Relaxed structures from a DFT study of Nb on Si's site at the Si core of the basal 30° Shockley partial in SiC (P63mc)

They can include metastable forms and reference structures, such as a clean host or a free molecule. Learned potentials proposed many of the starting structures, and made any amorphous part.

The defect in the dipole's cell (C448NbSi447, net moment 1 μB), relaxed in r2SCAN:
896
Lattice="19.1785 -20.1684 -0.681 18.2296 20.1684 0.7312 0 0 12.3107" pbc="T T T"
Si 11.868 0.266 0.045
Si 20.806 -2.199 0.127
C 15.392 -0.33 0.085
C 17.274 -17.955 0.198
Si 20.837 -17.332 0.199
C 20.89 -5.354 0.235
Si 19.099 -4.729 0.224
C 19.043 -2.834 0.154
C 24.391 -2.801 0.181
Si 15.488 -2.218 0.191
Si 26.155 -2.136 0.164
C 15.554 -15.433 0.292
C 20.888 -15.442 0.251
Si 19.114 -14.808 0.263
C 19.141 -12.913 0.292
C 24.502 -12.926 0.312
Si 15.585 -12.287 0.328
Si 20.925 -12.29 0.291
C 15.592 -10.403 0.326
C 20.931 -10.398 0.3
Si 17.368 -9.772 0.301
Si 22.712 -9.763 0.319
C 17.36 -7.879 0.281
C 22.702 -7.862 0.31
Si 15.58 -7.261 0.297
Si 20.914 -7.244 0.278
C 15.559 -5.376 0.269
C 26.265 -5.307 0.349
Si 13.78 -4.756 0.31
Si 24.457 -4.697 0.269
C 13.739 -2.863 0.275
Si 10.25 -2.318 0.337
C 13.806 -12.902 0.368
C 10.257 -10.391 0.429
C 26.287 -10.402 0.38
Si 12.037 -9.774 0.377
Si 28.07 -9.764 0.446
C 12.033 -7.892 0.356
Si 10.253 -7.286 0.418
Si 26.276 -7.215 0.385
C 10.249 -5.414 0.421
C 28.064 -7.847 0.471
Si 8.48 -4.785 0.496
C 8.487 -2.906 0.536
C 31.688 -5.354 0.6
Si 29.919 -4.697 0.57
Si 8.668 0.248 0.592
C 3.224 -2.845 0.669
Si 5.001 -2.221 0.652
Si 31.82 -2.18 0.732
C 30.074 -2.829 0.759
C 5.076 -0.327 0.75
Si 3.328 0.313 0.78
Si 35.429 0.323 0.846
C 31.898 -0.284 0.861
C 3.427 2.203 0.875
Si 7.051 2.788 0.938
Si 30.161 0.378 0.952
C 8.848 2.116 0.989
Si 33.743 2.847 0.971
C 7.091 4.686 0.995
Si 5.304 5.339 0.964
Si 7.112 7.862 1.038
C 30.215 2.266 1.052
Si 10.698 5.298 1.121
Si 32.019 5.377 1.077
C 10.69 7.213 1.122
Si 28.484 2.978 1.157
C 28.491 4.832 1.171
Si 26.71 5.422 1.244
C 26.708 7.299 1.234
Si 12.473 7.855 1.204
Si 28.488 7.905 1.176
C 12.465 9.756 1.214
Si 24.927 10.399 1.229
C 24.93 12.28 1.224
Si 12.478 12.922 1.249
C 24.997 2.254 1.319
C 12.497 4.685 1.257
C 23.181 4.753 1.323
Si 16.077 5.35 1.327
Si 21.404 5.373 1.342
C 16.053 7.246 1.283
C 21.384 7.264 1.31
Si 17.829 7.876 1.304
Si 23.154 7.897 1.285
C 17.82 9.764 1.293
C 23.15 9.776 1.267
Si 14.251 10.389 1.261
Si 19.599 10.398 1.293
C 14.257 12.289 1.282
C 19.607 12.292 1.301
Si 17.832 12.914 1.31
Si 23.161 12.908 1.271
C 17.859 14.804 1.342
C 23.177 14.791 1.302
Si 16.089 15.438 1.343
Si 21.414 15.431 1.339
Si 25.069 0.355 1.436
C 14.339 2.19 1.421
C 19.704 2.216 1.426
Si 12.524 2.787 1.353
Si 17.916 2.837 1.425
Si 23.221 2.865 1.372
C 17.865 4.726 1.357
C 16.144 17.335 1.408
Si 17.932 17.964 1.422
C 23.336 -0.295 1.523
Si 19.802 0.321 1.531
C 18.01 19.86 1.501
C 18.055 -0.321 1.571
Si 14.45 0.299 1.598
C 19.934 -17.958 1.725
Si 18.17 -17.328 1.746
C 16.388 -2.846 1.729
C 21.714 -2.822 1.691
Si 18.144 -2.21 1.682
Si 23.48 -2.179 1.684
C 12.661 -0.351 1.693
C 18.217 -15.438 1.798
Si 16.448 -14.804 1.83
Si 21.793 -14.815 1.799
C 21.819 -12.916 1.828
Si 18.252 -12.29 1.836
Si 23.606 -12.294 1.849
C 18.259 -10.402 1.839
Si 20.037 -9.768 1.835
C 14.693 -7.881 1.846
C 20.027 -7.872 1.819
Si 18.245 -7.253 1.813
C 18.221 -5.365 1.776
C 23.572 -5.336 1.81
Si 16.437 -4.739 1.79
Si 21.773 -4.718 1.769
C 27.226 -2.715 1.775
Si 12.826 -2.234 1.806
C 16.471 -12.912 1.858
Si 12.925 -12.274 1.918
C 12.927 -10.397 1.908
C 23.608 -10.397 1.864
Si 14.702 -9.771 1.867
Si 25.391 -9.761 1.909
C 25.383 -7.85 1.913
Si 12.912 -7.266 1.883
Si 23.592 -7.232 1.853
C 12.893 -5.38 1.866
Si 11.113 -4.758 1.944
Si 27.194 -4.653 1.882
Si 9.365 -9.775 1.977
C 9.363 -7.899 1.963
Si 7.59 -7.277 2.023
Si 28.965 -7.224 2.032
C 7.599 -5.401 2.046
C 11.066 -2.832 1.95
C 28.975 -5.32 2.051
Si 5.841 -4.75 2.106
Si 7.667 -2.259 2.118
Si 32.597 -4.718 2.167
C 5.879 -2.856 2.165
Si 2.354 -2.208 2.219
Si 29.085 -2.146 2.185
C 7.828 -0.367 2.196
C 32.682 -2.822 2.261
Si 34.462 -2.198 2.286
C 2.424 -0.313 2.297
Si 0.673 0.32 2.321
Si 6.028 0.288 2.278
C 34.535 -0.302 2.378
Si 32.777 0.337 2.421
Si 27.633 0.554 2.371
C 6.127 2.175 2.445
Si 4.346 2.82 2.431
C 29.28 -0.28 2.484
C 32.853 2.226 2.51
C 4.395 4.713 2.488
Si 9.781 2.728 2.619
Si 31.101 2.875 2.586
C 9.791 4.647 2.624
C 31.13 4.76 2.626
Si 8.001 5.31 2.558
C 8.008 7.222 2.582
Si 9.792 7.851 2.65
C 27.62 2.374 2.719
Si 29.372 5.422 2.702
C 29.377 7.298 2.708
C 9.787 9.758 2.675
Si 11.57 10.394 2.744
Si 25.851 2.92 2.829
C 25.827 4.793 2.801
Si 13.395 5.33 2.798
Si 24.054 5.397 2.846
C 13.375 7.232 2.758
C 18.721 7.255 2.85
C 24.043 7.282 2.822
Si 15.155 7.866 2.81
Si 20.494 7.884 2.846
Si 25.818 7.904 2.779
C 15.145 9.759 2.806
C 20.487 9.77 2.83
C 25.816 9.777 2.76
Si 16.928 10.394 2.829
Si 22.264 10.402 2.811
C 11.57 12.302 2.771
C 16.936 12.29 2.844
C 22.27 12.29 2.812
Si 15.158 12.915 2.832
Si 20.499 12.914 2.841
C 11.607 2.136 2.895
C 22.353 2.231 2.929
Si 15.238 2.825 2.948
C 15.19 4.714 2.866
C 20.526 4.736 2.893
Si 18.745 5.361 2.889
C 15.189 14.806 2.867
C 20.521 14.801 2.872
Si 18.755 15.436 2.891
C 26.048 -0.248 2.989
Si 22.44 0.337 3.042
C 17.036 2.207 2.973
Si 20.574 2.848 2.951
C 18.803 17.33 2.951
C 15.4 -0.334 3.129
C 20.694 -0.31 3.089
Si 17.146 0.311 3.085
C 19.041 -2.834 3.235
C 24.447 -2.787 3.244
Si 20.804 -2.198 3.208
C 17.276 -17.955 3.278
Si 20.839 -17.332 3.275
C 20.889 -15.442 3.328
Si 19.115 -14.809 3.341
C 15.56 -5.376 3.343
C 20.888 -5.355 3.314
Si 19.098 -4.729 3.303
Si 24.475 -4.69 3.342
C 13.739 -2.867 3.331
Si 15.487 -2.222 3.255
Si 26.238 -2.116 3.256
Si 11.791 0.255 3.294
C 15.556 -15.432 3.371
C 13.808 -12.901 3.447
C 19.141 -12.913 3.37
C 24.499 -12.924 3.39
Si 15.586 -12.287 3.405
Si 20.925 -12.29 3.368
C 15.592 -10.403 3.401
C 20.93 -10.399 3.377
Si 17.368 -9.772 3.378
Si 22.711 -9.765 3.396
C 12.033 -7.892 3.434
C 17.359 -7.88 3.357
C 22.701 -7.864 3.387
Si 15.581 -7.261 3.374
Si 20.913 -7.246 3.356
C 26.282 -5.297 3.417
Si 13.78 -4.758 3.383
C 10.257 -10.389 3.508
C 26.287 -10.404 3.457
Si 12.036 -9.774 3.454
Si 28.07 -9.769 3.524
C 28.065 -7.857 3.548
Si 10.253 -7.287 3.486
Si 26.283 -7.211 3.458
C 10.248 -5.416 3.492
Si 8.477 -4.791 3.585
Si 29.898 -4.696 3.628
C 8.475 -2.917 3.647
Si 10.229 -2.316 3.598
C 31.677 -5.347 3.676
C 3.226 -2.844 3.74
C 29.949 -2.8 3.725
Si 5.003 -2.221 3.721
Si 31.766 -2.184 3.791
C 5.086 -0.326 3.794
Si 3.333 0.312 3.837
Si 8.594 0.263 3.841
C 31.869 -0.289 3.948
Si 35.432 0.324 3.927
Si 30.111 0.36 4.029
C 3.43 2.203 3.95
Si 7.037 2.803 4.023
Si 5.3 5.343 4.043
C 8.813 2.139 4.085
C 30.209 2.247 4.125
Si 33.746 2.849 4.051
C 7.083 4.696 4.074
Si 7.111 7.86 4.115
C 10.218 -0.506 4.16
Si 28.476 2.931 4.241
Si 10.7 5.298 4.195
Si 32.021 5.379 4.157
C 10.691 7.213 4.197
C 12.503 4.689 4.328
C 28.487 4.805 4.252
Si 26.713 5.416 4.322
C 26.71 7.295 4.312
Si 12.473 7.853 4.281
Si 28.487 7.907 4.255
C 12.465 9.754 4.292
C 23.151 9.776 4.344
Si 14.25 10.39 4.339
Si 24.928 10.4 4.306
C 24.931 12.281 4.301
Si 12.474 12.925 4.325
Si 23.161 12.909 4.347
C 24.996 2.261 4.391
Si 12.537 2.797 4.424
Si 23.222 2.866 4.446
C 17.863 4.725 4.436
C 23.181 4.754 4.4
Si 16.075 5.348 4.405
Si 21.404 5.373 4.419
C 16.052 7.245 4.361
C 21.384 7.265 4.387
Si 17.828 7.875 4.382
Si 23.154 7.896 4.362
C 17.819 9.765 4.37
Si 19.599 10.398 4.371
C 14.255 12.292 4.36
C 19.607 12.291 4.379
Si 17.832 12.914 4.388
C 17.861 14.803 4.421
C 23.178 14.792 4.375
Si 16.091 15.438 4.422
Si 21.415 15.431 4.414
Si 25.108 0.368 4.496
C 14.356 2.192 4.493
C 19.7 2.216 4.504
Si 17.913 2.836 4.503
C 16.155 17.333 4.493
Si 17.937 17.964 4.504
C 23.357 -0.289 4.581
Si 19.79 0.321 4.609
C 18.012 19.86 4.582
Si 23.501 -2.175 4.747
C 12.846 -0.366 4.749
C 18.035 -0.32 4.651
Si 14.535 0.298 4.66
C 19.938 -17.959 4.802
Si 18.172 -17.328 4.824
Si 21.778 -4.717 4.842
C 16.376 -2.843 4.807
C 21.727 -2.82 4.759
Si 18.134 -2.209 4.759
C 18.218 -15.439 4.876
Si 16.449 -14.804 4.909
Si 21.79 -14.811 4.877
C 16.471 -12.911 4.936
C 21.817 -12.914 4.906
Si 18.252 -12.29 4.914
Si 23.605 -12.295 4.927
C 18.258 -10.402 4.916
C 23.608 -10.398 4.942
Si 14.707 -9.777 4.945
Si 20.036 -9.769 4.913
C 14.704 -7.894 4.923
C 20.025 -7.873 4.896
Si 18.242 -7.253 4.89
Si 23.593 -7.232 4.927
C 12.926 -5.419 4.943
C 18.216 -5.365 4.853
C 23.577 -5.337 4.879
Si 16.431 -4.738 4.868
C 27.197 -2.73 4.876
Si 12.871 -2.261 4.88
Si 12.925 -12.273 4.996
C 12.928 -10.396 4.986
Si 25.392 -9.761 4.985
C 9.366 -7.891 5.042
C 25.384 -7.849 4.986
Si 12.929 -7.286 4.961
Si 11.153 -4.838 5.018
Si 27.186 -4.659 4.967
C 11.166 -3.008 5.02
Si 9.366 -9.771 5.055
Si 7.589 -7.278 5.102
Si 28.963 -7.228 5.106
C 7.592 -5.406 5.126
C 28.971 -5.325 5.122
Si 5.831 -4.756 5.185
Si 32.589 -4.722 5.24
C 5.846 -2.87 5.245
Si 7.604 -2.251 5.2
Si 29.024 -2.145 5.228
C 32.65 -2.828 5.316
Si 2.363 -2.209 5.298
C 7.616 -0.357 5.296
Si 34.446 -2.201 5.353
C 2.444 -0.313 5.374
Si 0.682 0.319 5.399
Si 5.931 0.304 5.37
C 29.165 -0.261 5.534
C 34.534 -0.305 5.451
Si 32.779 0.332 5.486
C 6.103 2.189 5.526
Si 4.335 2.832 5.511
C 32.852 2.222 5.585
C 4.389 4.721 5.566
Si 8.003 5.31 5.635
Si 9.8 2.741 5.686
Si 31.099 2.864 5.655
C 9.797 4.654 5.701
C 31.129 4.753 5.701
C 8.008 7.221 5.66
Si 9.793 7.848 5.728
C 27.59 2.372 5.788
Si 29.373 5.421 5.771
C 13.374 7.229 5.837
C 29.378 7.297 5.782
C 9.787 9.754 5.753
C 25.817 9.779 5.838
Si 11.57 10.392 5.821
C 11.569 12.3 5.848
C 10.245 -0.515 5.899
Si 25.836 2.928 5.902
C 15.189 4.713 5.947
C 25.822 4.797 5.88
Si 13.393 5.326 5.879
Si 24.051 5.4 5.923
C 18.722 7.255 5.927
C 24.042 7.284 5.899
Si 15.154 7.865 5.888
Si 20.495 7.884 5.924
Si 25.818 7.904 5.856
C 15.145 9.758 5.884
C 20.488 9.77 5.908
Si 16.927 10.393 5.907
Si 22.264 10.402 5.888
C 16.935 12.29 5.921
C 22.271 12.291 5.89
Si 15.156 12.915 5.909
Si 20.5 12.915 5.918
C 15.185 14.807 5.943
C 20.524 14.801 5.95
C 25.944 -0.285 6.042
C 11.638 2.155 5.955
C 22.356 2.23 6.005
Si 15.234 2.823 6.029
Si 20.576 2.847 6.027
C 20.527 4.736 5.97
Si 18.745 5.361 5.966
Si 18.758 15.436 5.969
C 18.811 17.331 6.03
Si 22.449 0.335 6.106
Si 27.588 0.552 6.15
C 17.033 2.207 6.055
C 15.392 -0.329 6.24
C 20.699 -0.311 6.158
Si 11.868 0.266 6.201
Si 17.141 0.312 6.183
C 19.04 -2.834 6.305
C 24.421 -2.802 6.323
Si 15.487 -2.219 6.346
Si 20.803 -2.2 6.275
Si 26.199 -2.141 6.33
C 17.274 -17.956 6.354
Si 20.838 -17.332 6.355
C 15.554 -15.434 6.448
C 20.889 -15.442 6.407
Si 19.115 -14.808 6.419
C 19.141 -12.913 6.448
Si 20.925 -12.29 6.446
C 17.359 -7.88 6.437
Si 20.913 -7.246 6.431
C 15.559 -5.376 6.424
C 20.889 -5.356 6.386
Si 19.098 -4.729 6.377
Si 24.465 -4.699 6.418
C 13.739 -2.863 6.43
C 13.806 -12.902 6.524
C 24.501 -12.928 6.467
Si 15.585 -12.287 6.483
C 15.592 -10.403 6.481
C 20.93 -10.399 6.455
C 26.286 -10.407 6.533
Si 12.036 -9.774 6.533
Si 17.368 -9.772 6.456
Si 22.711 -9.765 6.473
C 12.033 -7.892 6.512
C 22.701 -7.865 6.462
Si 15.58 -7.261 6.452
Si 26.28 -7.216 6.535
C 26.273 -5.304 6.496
Si 13.779 -4.756 6.466
Si 10.25 -2.318 6.492
C 10.257 -10.391 6.585
Si 28.068 -9.772 6.6
C 28.062 -7.863 6.623
Si 10.253 -7.286 6.574
C 10.249 -5.414 6.577
Si 8.48 -4.785 6.652
Si 29.894 -4.703 6.69
C 8.487 -2.906 6.691
C 29.939 -2.806 6.745
Si 8.668 0.248 6.747
C 31.675 -5.351 6.753
C 3.226 -2.845 6.825
Si 5.003 -2.221 6.808
Si 31.759 -2.195 6.854
C 5.077 -0.327 6.906
Si 3.329 0.313 6.936
C 31.881 -0.299 7.007
Si 35.427 0.322 7.001
C 3.428 2.203 7.031
Si 30.142 0.341 7.088
C 8.848 2.115 7.144
Si 7.051 2.788 7.094
Si 33.743 2.846 7.127
Si 5.304 5.338 7.12
C 30.202 2.24 7.195
C 7.091 4.685 7.151
Si 32.019 5.376 7.233
Si 7.111 7.859 7.192
Si 28.479 2.968 7.309
C 28.491 4.825 7.326
Si 10.698 5.297 7.276
C 10.69 7.212 7.277
Si 28.488 7.904 7.332
C 12.497 4.684 7.413
Si 26.71 5.419 7.399
C 16.053 7.246 7.438
C 26.709 7.296 7.389
Si 12.473 7.853 7.359
Si 23.154 7.896 7.441
C 12.465 9.753 7.369
C 17.82 9.764 7.448
C 23.15 9.776 7.422
Si 14.25 10.389 7.416
Si 19.599 10.398 7.448
Si 24.927 10.399 7.385
C 14.255 12.29 7.438
C 24.93 12.28 7.38
Si 12.474 12.922 7.403
Si 23.161 12.908 7.426
C 24.994 2.253 7.471
Si 12.524 2.787 7.508
Si 23.22 2.865 7.525
C 17.865 4.726 7.513
C 23.181 4.753 7.478
Si 16.077 5.35 7.482
Si 21.403 5.372 7.497
C 21.384 7.264 7.465
Si 17.829 7.875 7.459
C 19.607 12.291 7.456
Si 17.832 12.914 7.465
C 17.859 14.804 7.497
C 23.177 14.791 7.458
Si 16.089 15.438 7.497
Si 21.415 15.431 7.495
Si 25.061 0.353 7.584
C 14.34 2.19 7.576
C 19.704 2.216 7.581
Si 17.916 2.837 7.58
C 16.147 17.333 7.561
Si 17.933 17.964 7.577
C 18.054 -0.321 7.726
C 23.329 -0.298 7.67
Si 19.802 0.321 7.685
C 18.009 19.86 7.656
C 21.705 -2.825 7.832
Si 18.143 -2.21 7.835
Si 23.469 -2.185 7.818
C 12.661 -0.351 7.848
Si 14.45 0.299 7.754
C 19.934 -17.959 7.88
Si 18.17 -17.328 7.901
C 18.221 -5.365 7.93
Si 16.437 -4.739 7.945
Si 21.77 -4.72 7.918
C 16.388 -2.846 7.884
C 27.191 -2.729 7.946
C 18.217 -15.439 7.953
Si 16.448 -14.805 7.985
Si 21.793 -14.815 7.954
C 16.472 -12.912 8.013
C 21.818 -12.917 7.983
Si 18.252 -12.29 7.991
Si 23.605 -12.295 8.004
C 18.259 -10.402 7.994
C 23.607 -10.399 8.019
Si 14.702 -9.771 8.023
Si 20.037 -9.769 7.99
C 14.693 -7.881 8.001
C 20.027 -7.873 7.974
Si 12.912 -7.266 8.039
Si 18.245 -7.253 7.968
Si 23.591 -7.235 8.004
C 12.893 -5.38 8.022
C 23.568 -5.342 7.955
Si 27.182 -4.664 8.041
Si 12.826 -2.234 7.962
Si 12.924 -12.275 8.073
C 12.927 -10.398 8.064
Si 9.365 -9.775 8.132
Si 25.39 -9.765 8.061
C 9.363 -7.899 8.118
C 25.381 -7.857 8.061
Si 11.113 -4.758 8.099
C 11.066 -2.832 8.106
Si 7.59 -7.277 8.178
Si 28.961 -7.234 8.177
C 7.599 -5.401 8.201
C 28.967 -5.338 8.186
Si 5.841 -4.75 8.262
Si 32.592 -4.726 8.316
C 5.879 -2.856 8.321
Si 7.667 -2.259 8.273
Si 29.049 -2.168 8.275
C 32.658 -2.83 8.383
Si 2.354 -2.208 8.374
Si 34.448 -2.201 8.425
C 7.828 -0.367 8.351
Si 6.028 0.288 8.434
C 2.424 -0.313 8.452
C 34.527 -0.306 8.529
Si 0.672 0.32 8.476
Si 27.627 0.54 8.51
C 29.266 -0.304 8.639
Si 32.767 0.329 8.569
C 6.127 2.175 8.601
Si 4.346 2.82 8.587
C 4.395 4.713 8.643
C 32.848 2.219 8.661
Si 31.094 2.862 8.733
Si 8.001 5.31 8.714
C 8.008 7.222 8.738
Si 9.781 2.728 8.774
C 9.791 4.646 8.78
C 31.127 4.752 8.776
Si 9.792 7.85 8.806
C 9.786 9.756 8.832
C 27.616 2.361 8.871
Si 29.371 5.417 8.856
C 13.375 7.232 8.914
C 29.377 7.295 8.863
Si 25.818 7.903 8.934
C 25.816 9.776 8.916
Si 11.57 10.391 8.898
C 11.57 12.297 8.925
Si 25.85 2.916 8.982
C 15.191 4.714 9.021
C 20.526 4.736 9.048
C 25.827 4.789 8.956
Si 13.395 5.33 8.954
Si 18.745 5.361 9.044
Si 24.054 5.396 9.001
C 18.721 7.255 9.005
C 24.043 7.281 8.977
Si 15.155 7.865 8.965
Si 20.494 7.884 9.001
C 15.146 9.757 8.961
C 20.487 9.77 8.986
Si 16.928 10.393 8.984
Si 22.263 10.402 8.966
C 16.936 12.289 8.998
C 22.27 12.29 8.968
Si 15.158 12.913 8.987
Si 20.498 12.914 8.996
C 15.187 14.804 9.019
C 20.521 14.801 9.027
Si 18.755 15.435 9.046
C 26.032 -0.252 9.132
C 11.607 2.136 9.05
C 17.036 2.206 9.129
C 22.354 2.23 9.084
Si 15.238 2.824 9.104
Si 20.575 2.847 9.106
C 18.803 17.329 9.105
C 20.693 -0.312 9.242
Si 17.147 0.311 9.241
Si 22.439 0.334 9.195
C 15.401 -0.334 9.284
C 17.273 -17.956 9.431
Si 20.839 -17.333 9.43
C 19.04 -2.834 9.388
C 24.388 -2.795 9.375
Si 15.488 -2.222 9.411
Si 20.802 -2.2 9.358
Si 26.158 -2.132 9.378
Si 11.791 0.255 9.449
C 15.555 -15.433 9.524
C 20.889 -15.442 9.484
Si 19.115 -14.809 9.496
C 19.141 -12.913 9.525
C 24.499 -12.923 9.545
Si 20.925 -12.29 9.524
C 20.93 -10.399 9.532
Si 17.368 -9.772 9.533
C 17.36 -7.879 9.513
C 22.701 -7.864 9.542
Si 15.581 -7.261 9.53
Si 20.914 -7.245 9.511
C 15.56 -5.376 9.499
C 20.889 -5.355 9.467
Si 13.781 -4.758 9.538
Si 19.098 -4.729 9.458
Si 24.457 -4.695 9.488
C 13.74 -2.867 9.487
C 13.807 -12.903 9.601
Si 15.585 -12.288 9.559
C 15.592 -10.403 9.556
C 26.287 -10.403 9.612
Si 12.036 -9.774 9.609
Si 22.711 -9.765 9.552
C 12.033 -7.893 9.589
Si 10.253 -7.287 9.642
Si 26.275 -7.222 9.608
C 10.248 -5.416 9.647
C 26.26 -5.322 9.558
C 10.256 -10.39 9.663
Si 28.07 -9.766 9.681
C 28.064 -7.85 9.706
Si 8.477 -4.791 9.741
Si 29.914 -4.735 9.737
C 30.005 -2.881 9.723
C 31.69 -5.37 9.83
C 8.475 -2.917 9.802
Si 10.229 -2.316 9.753
C 3.225 -2.844 9.896
Si 5.003 -2.221 9.877
Si 31.769 -2.19 9.924
C 5.086 -0.326 9.949
Si 3.333 0.312 9.992
Si 8.595 0.263 9.997
C 31.866 -0.298 10.101
Si 35.429 0.322 10.078
C 3.43 2.202 10.106
Si 30.108 0.342 10.194
C 8.813 2.139 10.241
Si 7.037 2.803 10.179
Si 33.742 2.847 10.202
C 7.083 4.696 10.23
Si 5.3 5.343 10.198
C 10.218 -0.506 10.315
C 30.209 2.242 10.273
Si 32.02 5.376 10.308
Si 7.111 7.861 10.271
Si 28.476 2.923 10.394
C 28.486 4.8 10.406
Si 10.7 5.298 10.351
C 10.69 7.213 10.354
Si 12.473 7.853 10.438
Si 28.487 7.906 10.409
C 12.465 9.755 10.448
C 24.996 2.262 10.547
C 12.503 4.689 10.484
Si 26.712 5.414 10.477
C 16.052 7.245 10.516
C 21.384 7.265 10.542
C 26.71 7.294 10.467
Si 17.828 7.875 10.537
Si 23.154 7.896 10.517
C 17.819 9.764 10.526
C 23.151 9.776 10.499
Si 14.252 10.386 10.494
Si 19.598 10.398 10.526
Si 24.927 10.399 10.461
C 14.26 12.284 10.516
C 19.607 12.291 10.534
C 24.931 12.281 10.456
Si 12.481 12.913 10.48
Si 17.832 12.914 10.543
Si 23.161 12.909 10.502
C 23.177 14.792 10.53
Si 25.106 0.371 10.647
C 14.356 2.192 10.648
Si 12.537 2.797 10.579
Si 23.222 2.866 10.601
C 17.864 4.725 10.591
C 23.181 4.754 10.555
Si 16.076 5.348 10.56
Si 21.404 5.373 10.574
C 17.859 14.803 10.575
Si 16.089 15.437 10.575
Si 21.414 15.431 10.569
C 16.145 17.332 10.638
C 23.356 -0.29 10.736
C 19.702 2.215 10.66
Si 17.914 2.835 10.659
Si 17.932 17.964 10.655
C 18.009 19.859 10.735
C 18.037 -0.32 10.807
Si 14.535 0.298 10.816
Si 19.793 0.32 10.765
C 21.716 -2.821 10.916
Si 18.136 -2.209 10.915
Si 23.483 -2.176 10.898
C 12.846 -0.366 10.905
C 19.937 -17.96 10.957
Si 18.17 -17.329 10.978
C 18.217 -15.439 11.031
Si 21.79 -14.811 11.033
Si 18.243 -7.253 11.046
C 18.218 -5.364 11.009
C 23.573 -5.336 11.036
Si 16.432 -4.737 11.023
Si 21.774 -4.717 10.998
C 16.378 -2.842 10.963
C 26.974 -2.793 10.96
Si 12.872 -2.261 11.035
Si 16.447 -14.805 11.062
C 16.471 -12.911 11.091
C 21.817 -12.914 11.061
Si 12.924 -12.274 11.15
Si 18.251 -12.29 11.069
Si 23.605 -12.294 11.082
C 12.928 -10.396 11.141
C 18.258 -10.402 11.072
C 23.608 -10.397 11.098
Si 14.707 -9.777 11.1
Si 20.037 -9.768 11.068
Si 25.391 -9.761 11.141
C 14.704 -7.894 11.079
C 20.026 -7.872 11.052
C 25.383 -7.85 11.144
Si 12.929 -7.286 11.116
Si 23.592 -7.232 11.083
C 12.927 -5.419 11.099
Si 27.127 -4.672 11.109
Si 9.366 -9.771 11.21
C 9.365 -7.891 11.197
Si 11.153 -4.838 11.173
C 11.167 -3.008 11.175
Si 7.589 -7.278 11.257
Si 28.961 -7.208 11.264
C 7.591 -5.406 11.281
C 28.966 -5.269 11.275
Si 5.831 -4.756 11.34
Si 32.592 -4.726 11.394
C 5.846 -2.87 11.4
Si 7.604 -2.251 11.355
Nb 28.96 -2.246 11.416
C 32.652 -2.828 11.466
Si 2.36 -2.209 11.452
Si 34.448 -2.201 11.503
C 7.616 -0.357 11.451
C 2.442 -0.313 11.528
Si 5.931 0.304 11.525
C 34.535 -0.305 11.604
Si 0.68 0.318 11.553
Si 32.781 0.333 11.64
C 6.103 2.189 11.681
C 32.852 2.223 11.737
Si 4.335 2.832 11.667
C 4.389 4.721 11.721
C 29.195 -0.173 11.75
Si 9.8 2.741 11.842
Si 31.099 2.867 11.807
Si 8.003 5.311 11.791
C 8.008 7.223 11.816
C 27.588 2.38 11.949
C 9.797 4.654 11.857
C 31.129 4.755 11.853
Si 29.372 5.421 11.924
C 29.378 7.297 11.936
Si 9.793 7.85 11.884
C 9.786 9.757 11.909
C 25.82 4.801 12.036
Si 13.393 5.326 12.035
C 13.374 7.23 11.993
Si 15.155 7.864 12.043
Si 25.818 7.904 12.011
C 15.146 9.757 12.04
C 25.817 9.779 11.993
Si 11.567 10.396 11.977
Si 22.264 10.402 12.043
C 11.566 12.308 12.005
C 22.271 12.291 12.045
C 10.245 -0.515 12.054
C 11.638 2.155 12.11
Si 25.835 2.932 12.059
C 15.189 4.713 12.102
C 20.528 4.736 12.125
Si 18.746 5.36 12.121
Si 24.05 5.402 12.079
C 18.722 7.255 12.082
C 24.042 7.285 12.055
Si 20.494 7.884 12.079
C 20.488 9.77 12.063
Si 16.928 10.393 12.062
C 16.936 12.289 12.077
Si 15.158 12.913 12.064
Si 20.499 12.915 12.073
C 15.187 14.805 12.098
C 20.523 14.802 12.105
Si 18.756 15.436 12.124
C 25.944 -0.278 12.197
C 17.034 2.207 12.211
C 22.358 2.23 12.162
Si 15.234 2.823 12.184
Si 20.577 2.847 12.183
C 18.806 17.331 12.183
C 20.702 -0.311 12.317
Si 17.142 0.312 12.339
Si 22.452 0.335 12.265
Si 27.587 0.568 12.338
